Computed values

[r2SCAN ΔSCF on r2SCAN+rVV10 geometries] α-cristobalite SiO2(101) with 4.9 single silanols per nm², surface O atom (bonded to H and Si, and to V of the adsorbate; donating an H bond to O; 0.3 Å below the adsorbate-free surface's top heavy atom) beside intact adsorbed VOCl3, coverage 0.61 per nm² (remark: its lab check passed, but had no case like this): O 1s core-electron binding energy (CEBE) from the adsorbate-free substrate's vacuum level on a scale anchored to one measured line = 538.95 eV, O 1s BE shift from the substrate signal = 0.98 eV, initial-state term of ΔEB(O 1s) relative to the substrate line = 1.05 eV, core-hole screening contribution to the O 1s BE shift relative to the substrate signal = -0.07 eV